Simulation summary

With r²SCAN, we obtain for tetragonal RhNiCu2(100) surface (I-4m2, No. 119) (film thickness 7.3 Å) (remark: doubtful) a vacuum work function of 4.8 eV.
Calculations on a neutral W vacancy in WMoSiGe3 (Cm) (36-atom cell) with rMS-RPBEl yield a density of electronic states g(E) within roughly 0.4 eV on either side of the Fermi level of 0.187 states/eV per atom.
With r²SCAN, we obtain for monoclinic La2WMoC3(010) surface (Cm, No. 8) (film thickness 3.4 Å) a surface energy σ of 1.6 J m-2.
With LDA, we obtain for tetragonal Sc4CSe2S (I-4m2, No. 119) (remark: doubtful: the cell and its end members may not have kept one structure) a ΔE_mix vs. I4/mmm Sc4CS3 and I4/mmm Sc4CSe3 of 7.231 meV atom⁻¹.
Calculations on monoclinic Mo4ReS9Te (Cm, No. 8) with mBEEF yield a density of electronic states g(E) within roughly 0.4 eV on either side of the Fermi level of 0.439 states/eV per atom, a DOS spin polarization near E_F of 4.27 % and a largest local magnetic moment (spin contribution) of 0.357 μB.
Calculations on rhombohedral BaMgSeSO8 (R3, No. 146) with HSE06 yield a calculated bandgap of 6.5 eV.
Calculations on orthorhombic NbO2F (Imma, No. 74) with r²SCAN yield a V/N of 15 Å³/atom.
With TM, we obtain for tetragonal Ti2TaMn (P4/mmm, No. 123) (remark: doubtful: it includes the strain energy of another functional's geometry) an enthalpy of formation of -0.1 eV/atom.
With GGA-PBEsol, we obtain for tetragonal SnCuCr4Se8 (I-4m2, No. 119) a lattice parameter a of 7.452 Å and a c lattice constant of 10.54 Å.
With HSE06, we obtain for a neutral magnesium vacancy defect (Vac_Mg) (site 2 of 2) in monoclinic Mg3MoN4 (C2/m, No. 12) (pure-element reservoirs, 48-atom supercell) (remark: doubtful: it includes the strain energy of another functional's geometry) a defect formation energy of 6.8 eV.
With HSE06, we obtain for monoclinic Mg3CdZn2Se6 (Cm, No. 8) a calculated widest gap in the density of states around E_F of 2.541 eV and a calculated HOMO-LUMO gap of 2.541 eV.
With HSE12s, we obtain for tetragonal Pd2AuCu3(110) surface (P4/mmm, No. 123) (film thickness 6.4 Å) a vacuum work function of 4.9 eV.
With EAM (force field), we obtain for Co2AgCu (R3m) an incompressibility of 138 GPa.
Calculations on a neutral sulfur interstitial (S_i) in monoclinic Sc6S5 (C2/m, No. 12) (33 atoms per supercell) with r²SCAN yield a density of electronic states g(E) within roughly 0.4 eV on either side of the Fermi level of 0.514 states/eV per atom.
Calculations on hexagonal Sc4InSnC2(11-20) surface (P-6m2, No. 187) (film thickness 6.6 Å) with AM05 (remark: doubtful) yield a density of electronic states g(E) within roughly 0.2 eV on either side of the Fermi level of 0.356 states/eV per atom.
With HSE06, we obtain for antimony substituting for aluminum (Sb_Al) in tetragonal MnAl (P4/mmm, No. 123) (sublattice concentration 1/16) a density of electronic states g(E) within roughly 0.4 eV on either side of the Fermi level of 0.441 states/eV per atom, a DOS spin polarization near E_F of -47.26 % and a largest local magnetic moment (spin contribution) of 3.493 μB.
With GGA-PBEsol, we obtain for rhombohedral EuCa6 (R-3, No. 148) a V/N of 40 Å³/atom.
With GGA-PBEsol, we obtain for lead substituting for aluminum (Pb_Al) in monoclinic Ga2AlPAs2 (C2, No. 5) (sublattice concentration 1/6) an energy of substitution of 2.1 eV.
Calculations on titanium substituting for zirconium (Ti_Zr) (site 4 of 4) in trigonal Zr5Te6 (P-3m1, No. 164) (sublattice concentration 1/15) with rev-vdW-DF2 yield a density of electronic states g(E) within roughly 0.4 eV on either side of the Fermi level of 0.640 states/eV per atom.
Calculations on germanium substituting for selenium (Ge_Se) (site 2 of 3) in monoclinic ZrSe3 (P21/m, No. 11) (sublattice concentration 1/24) with rVV10 yield an energy of substitution of 0.7 eV.
Calculations on orthorhombic Co2Rh3NiAl6 (Immm, No. 71) with v2-sregTM (remark: doubtful: the average over energy may be far from the value at the Fermi level itself, and can even change the other way) yield a density of electronic states g(E) within roughly 0.4 eV on either side of the Fermi level of 0.474 states/eV per atom.
Calculations on monoclinic Ga8N7P (Cm, No. 8) with GGA-PBEsol yield a calculated widest gap in the density of states around E_F of 0.697 eV and a calculated HOMO-LUMO gap of 0.697 eV.
With r²SCAN, we obtain for monoclinic In3Se2S2(010) surface (C2/m, No. 12) (film thickness 9.6 Å) a vacuum work function of 4.7 eV.
Calculations on monoclinic Sn3AsTe2 (C2/m, No. 12) with r²SCAN yield a lattice parameter a of 13.94 Å, a unit-cell parameter b of 6.102 Å, a c lattice constant of 4.319 Å, a density of 6.524 g/cm3, an avg. NN distance r_NN of 2.979 Å and an angle β between the conventional lattice vectors a and c of 108.0 deg.
Calculations on tetragonal Rb2MnBr4 (I4/mmm, No. 139) with SOGGA11 yield a largest local magnetic moment (spin contribution) of 4.426 μB.
With GGA-PBEsol, we obtain for tetragonal Rh2CuAl3 (P4/mmm, No. 123) a single-crystal elastic constant C33 of 250.8 GPa, a single-crystal elastic constant C44 of 117.9 GPa, a Poisson's ratio (Voigt–Reuss–Hill average) of 0.276, a longitudinal wave velocity of the polycrystalline aggregate of 6.443 km s⁻¹, a speed of sound (shear waves, polycrystal) of 3.586 km s⁻¹ and a Debye temperature from elastic wave velocities of 504.9 K.
Calculations on monoclinic Pd4AgSn (C2/m, No. 12) with GGA-PBEsol yield an enthalpy of formation of -0.3 eV/atom.
Calculations on monoclinic IrNiSe4 (C2/m, No. 12) with HSEsol yield a density of electronic states g(E) within roughly 0.2 eV on either side of the Fermi level of 0.267 states/eV per atom.
Calculations on cubic LiWF6 (Fm-3m, No. 225) with GGA-PBEsol yield a density of electronic states g(E) within roughly 0.4 eV on either side of the Fermi level of 0.978 states/eV per atom.
Calculations on Rh substituting for Al in chalcopyrite AgAlS2 (I-42d) (1 in 8) with GGA-PBEsol yield a net spin magnetisation per cell of 2 μB and a largest local magnetic moment (spin contribution) of 0.891 μB.
Calculations on trigonal InSb5Te9 (P31m, No. 157) with r²SCAN+D3(BJ) yield a density of 6.290 g/cm3, an avg. NN distance r_NN of 2.999 Å, a lattice parameter a of 7.356 Å, a c lattice constant of 10.55 Å, an average distance from Sb to its 6 nearest neighbors of 3.071 Å and an average distance from In to its 6 nearest neighbors of 3.029 Å.
With GGA-PBEsol, we obtain for the (010) surface of Al2O3 (P21/c) (6.0 Å film) a surface energy σ of 1.1 J m-2. Experimentally, Al2O3 (phase not stated) has a mean surface energy of 0.905 J/m² (face).